{"formula": "hydrolysis of the Ga–P bond in the GaP cluster model Ga(OH)2(H2O)-PH2 by H2O in aqueous solution", "case": "+6 explicit H2O, pure H2O, hydrolysis", "xc": "ωB97M-V/SMD//B3LYP-D4", "remark": "this method missed its lab check; includes the metal's uptake of water; the metal may hold too few waters", "electronic energy of the intermediate relative to the separated reactants (with the bond whole and no new group other than water on the metal) [kJ/mol]": -60.2, "electronic energy of the second transition state relative to the separated reactants (Ga-P breaks) [kJ/mol]": -61.5}
{"formula": "attack by the O atom of aqueous NH2OH on MoO3 (modeled by the MoO2(OH)-OMoO2OH cluster) with rupture of the Mo–O bond", "case": "3 additional explicit water molecules, 1 M etchant, pathway in which the metal first binds the incoming group", "xc": "ωB97M-V/SMD//B3LYP-D4", "remark": "this method missed its lab check; includes the metal's uptake of water; the metal may hold too few waters; forms with a further bridge, which can be much lower, were left out", "electronic energy of the intermediate relative to the separated reactants (with the bond whole and a new group other than water on the metal) [kJ/mol]": -117.2, "electronic energy of the second transition state relative to the separated reactants (Mo-O breaks) [kJ/mol]": -72.9, "electronic energy of the product complex relative to the separated reactants [kJ/mol]": -91.3}